Crystal; Space group; System; Theory; Remark; Density of states within about 0.4 eV of the Fermi level [states/eV per atom]
Ti₃MoAl₈; Imm2; -; DFT (PBEsol); -; 0.565
MgCNi₃; Pm3̄m; Li(Mg) defect, 25% Li doping; DFT (PBE); doubtful; 0.672
WC-type molybdenum mononitride; P6̄m2; -; RPBE; -; 0.581
HfAlN; Pmn2₁; -; r2SCAN meta-GGA; -; 0.231
delta-titanium hydride; Fm3̄m; Sn(Ti) defect, site fraction 1/16; r2SCAN meta-GGA; -; 0.460
Be₁₂Pt; I4/mmm; neutral Va(Be) defect (site 2 of 3), 52-atom host supercell; DFT (PBE); -; 0.149
Mo₄S₄SeTe₃; P3m1; Cl(S) defect (site 3 of 4), 8.33% Cl doping; DFT-LDA; doubtful; 0.163
AgAuNi₄Sn₄; Pm; -; DFT (PBEsol); -; 0.360
IrPt₂PdSi₄; Pm; Al(Si) defect (site 4 of 4), 25% Al doping; SCAN; -; 0.221
Hf₄C₃N; R3̄m; neutral N(C) defect (site 2 of 2), 32-atom host supercell; DFT (PBE); -; 0.182
Ti4MoN5; C2/m; C substituting for N (next to 2 Mo and 4 Ti), 1 in 15; DFT-LDA; -; 0.398
D019 ZrNi₃; -; -; AM05; -; 0.355
CaBe₂Ge₂; P4/nmm; neutral Ge(Be) defect (5-fold site), 30-atom host supercell; DFT (PBE); -; 0.171
Hf₄TaS₆Te₄; P3̄m1; -; DFT-LDA; -; 0.366
Ti₂GeSi₃; C222; Ga(Si) defect (next to 3 Ge, 6 Si and 5 Ti), site fraction 1/12; r2SCAN meta-GGA; -; 0.372
rock-salt tantalum carbide; Fm3̄m; -; LAK; -; 0.275
CoPtNi2Si4; P21/m; Zn substituting for Si (next to 2 Co, 3 Ni, 1 Pt and 2 Si), 12.5% Zn; DFT (PBE); -; 0.325
Zr₂PtZn; P4mm; -; rVV10; -; 0.617
PtPdTe₂S₂; Pm; neutral Va(S) defect (next to 2 Pd and 1 Pt), 24-atom host supercell; PW91; -; 0.383
ZrHfCN; R3m; -; DFT (PBEsol); -; 0.236
WMo; Cmme; neutral Hᵢ defect, 36-atom host supercell; RPBE; -; 0.539
TaW₃S₆Te₂; P3m1; Cl(Te) defect (next to 3 Ta), site fraction 1/6; PBE+D3(BJ); -; 0.160
nickel hydride (NiH); Fm3̄m; -; DFT (PBEsol); -; 0.485
TaMo₃S₈; P6̄m2; -; optB86b-vdW; doubtful; 0.175
MoGeSi; I4mm; neutral Va(Ge) defect, 27-atom host supercell; r2SCAN meta-GGA; -; 0.383
PtSeTe; P3m1; Bi(Te) defect, site fraction 1/9; DFT (PBEsol); -; 0.308
RhPt₂; P3̄m1; (0001) biaxial strain ε = +1.5% (a {111} plane of the underlying cubic structure); r2SCAN meta-GGA; -; 1.567
PtSe; P4₂/mmc; Sb(Se) defect, site fraction 1/16; r2SCAN meta-GGA; -; 0.377
WVC₂; Pmm2; -; optB86b-vdW; -; 0.679
NiCu₂Al₃; P2/m; Co(Ni) defect, site fraction 1/4; DFT (PBE); -; 0.242
InGaBAs3; P3m1; -; DFT (PBEsol); -; 0.089
RuB2; Pmmn; -; WC; -; 0.255